Calculations on PtIrTi2 [No. 123] with r2SCAN yield a field gradient Vzz (Ti) of 0.18 ×10²¹ V/m², a field gradient's asymmetry (Ti) of 0.00, a quadrupole coupling size (Ti) of 1.06 MHz and a highest NQR line (Ti) of 0.227 MHz.

With r2SCAN+rVV10, we obtain for TcI2F2 [Immm] a field gradient Vzz (Tc) of -15.5 ×10²¹ V/m², a field gradient's asymmetry (Tc) of 0.05, a quadrupole coupling size (Tc) of 48.5 MHz, a highest NQR line (Tc) of 8.07 MHz, a field gradient Vzz (F) of 10.4 ×10²¹ V/m² and a field gradient's asymmetry (F) of 0.00.

With r2SCAN, we obtain for Al4Ga2O9 [No. 165] a field gradient Vzz (Ga) of 2.54 ×10²¹ V/m², a field gradient's asymmetry (Ga) of 0.00, a quadrupole coupling size (Ga) of 10.5 MHz and a highest NQR line (Ga) of 5.26 MHz.

With r2SCAN, we obtain for In3Ti3Zr [No. 176] a field gradient Vzz (Zr) of 6.09 ×10²¹ V/m², a field gradient's asymmetry (Zr) of 0.11, a quadrupole coupling size (Zr) of 25.9 MHz, a highest NQR line (Zr) of 7.76 MHz, a field gradient Vzz (Ti) of 2.58 ×10²¹ V/m² and a field gradient's asymmetry (Ti) of 0.63.

With r2SCAN, we obtain for PdAgBaF6 [No. 1] a field gradient Vzz (Ag) of 1.20 ×10²¹ V/m², a field gradient's asymmetry (Ag) of 0.79, a field gradient Vzz (Ba) of 3.86 ×10²¹ V/m², a field gradient's asymmetry (Ba) of 0.52, a quadrupole coupling size (Ba) of 22.0 MHz and a highest NQR line (Ba) of 11.5 MHz.

Calculations on Ni6Sb [No. 166] with r2SCAN yield a field gradient Vzz (Sb) of 3.10 ×10²¹ V/m², a field gradient's asymmetry (Sb) of 0.00, a quadrupole coupling size (Sb) of 40.7 MHz and a highest NQR line (Sb) of 12.2 MHz.

With r2SCAN+rVV10, we obtain for C10H15N9Zn [P-1] a field gradient Vzz (Zn) of -3.27 ×10²¹ V/m², a field gradient's asymmetry (Zn) of 0.32, a quadrupole coupling size (Zn) of 9.64 MHz and a highest NQR line (Zn) of 2.84 MHz.

Calculations on ZrCu2TeSe2 [No. 12] with r2SCAN yield a field gradient Vzz (Zr) of -5.65 ×10²¹ V/m², a field gradient's asymmetry (Zr) of 0.05, a quadrupole coupling size (Zr) of 24.0 MHz, a highest NQR line (Zr) of 7.21 MHz, a field gradient Vzz (Te) of 15.9 ×10²¹ V/m² and a field gradient's asymmetry (Te) of 0.52.

With r2SCAN+rVV10, we obtain for C12H8FeN2 [P21/m] a field gradient Vzz (N) of -7.94 ×10²¹ V/m², a field gradient's asymmetry (N) of 0.29, a quadrupole coupling size (N) of 3.92 MHz, a highest NQR line (N) of 3.23 MHz, a field gradient Vzz (Fe) of 10.3 ×10²¹ V/m² and a field gradient's asymmetry (Fe) of 0.09.

With r2SCAN+rVV10, we obtain for Sr6Sb2ON [No. 225] a field gradient Vzz (N) of 0.00 ×10²¹ V/m².

With r2SCAN+U, we obtain for RhMnCa2O6 [No. 11] a field gradient Vzz (Mn) of 0.53 ×10²¹ V/m², a field gradient's asymmetry (Mn) of 0.77, a quadrupole coupling size (Mn) of 4.27 MHz, a highest NQR line (Mn) of 1.17 MHz, a field gradient Vzz (Rh) of 9.63 ×10²¹ V/m² and a field gradient's asymmetry (Rh) of 0.36.

Calculations on PdCuKO2 [No. 74] with r2SCAN yield a field gradient Vzz (K) of 2.30 ×10²¹ V/m², a field gradient's asymmetry (K) of 0.44, a quadrupole coupling size (K) of 3.35 MHz, a highest NQR line (K) of 1.73 MHz, a field gradient Vzz (Cu) of -9.28 ×10²¹ V/m² and a field gradient's asymmetry (Cu) of 0.43.

Calculations on Fr2CaTe2 [Ibam] with r2SCAN+rVV10 yield a field gradient Vzz (Fr) of -10.1 ×10²¹ V/m², a field gradient's asymmetry (Fr) of 0.07, a field gradient Vzz (Ca) of -1.48 ×10²¹ V/m², a field gradient's asymmetry (Ca) of 0.05, a quadrupole coupling size (Ca) of 1.46 MHz and a highest NQR line (Ca) of 0.313 MHz.

With r2SCAN, we obtain for Y3Mg3PdZn2 [P-62m] a field gradient Vzz (Pd) of 1.14 ×10²¹ V/m², a field gradient's asymmetry (Pd) of 0.00, a quadrupole coupling size (Pd) of 18.2 MHz, a highest NQR line (Pd) of 5.45 MHz, a field gradient Vzz (Zn) of 0.83 ×10²¹ V/m² and a field gradient's asymmetry (Zn) of 0.00.

Calculations on CsPa2F11 [Ibam] with r2SCAN yield a field gradient Vzz (Cs) of -4.84 ×10²¹ V/m², a field gradient's asymmetry (Cs) of 0.44, a quadrupole coupling size (Cs) of 0.402 MHz, a highest NQR line (Cs) of 0.084 MHz, a field gradient Vzz (Pa) of 29.4 ×10²¹ V/m² and a field gradient's asymmetry (Pa) of 0.49.

Calculations on RhFe3Sc2 [No. 194] with r2SCAN yield a field gradient Vzz (Rh) of -8.21 ×10²¹ V/m² and a field gradient's asymmetry (Rh) of 0.00.